DFT results

With HSE06 on r2SCAN geometries, we obtain for an O atom (bonded to 3 In at 2.03 to 2.09 Å) in low-density non-crystalline InGaZnO$_{4}$ (mass density 5.53 g/cm³) (defect-free, quenched sample 8) (remark: such values missed their lab check; a learned potential made the glass) a C_Q (e²qQ/h) of ¹⁷O of 4.77 MHz.